Formula & Space group & Functional & DOS within ~0.2 eV of E_F [states/eV per atom] \\
\hline
RuAs & Pnma & DFT-PBEsol & 0.654 \\